P-3m1 AgScSe2(10-10) on P4/nmm NdOCl(001)
functional: r²SCAN+rVV10
work of separation W_sep: 0.56 J m-2
d_min (film–substrate): 2.63 angstrom
interface dipole potential step ΔV: 0.26 eV

NbSe2/SnS monolayer contact
functional: r²SCAN+rVV10 with HSE06 band edges
remark: this method failed a lab check: a barrier's change between two contacts, against spectra
electron injection barrier: 1.87 eV
hole injection barrier: 0.268 eV